{"compound": "Sr4Ir2Zn3", "space_group": "#12", "method": "r2SCAN", "shear modulus [GPa]": 18.7, "Young's modulus [GPa]": 47.9, "Poisson ratio": 0.28, "density [g/cm³]": 6.40, "hydrostatic bulk modulus [GPa]": 34.3, "universal anisotropy index": 0.79}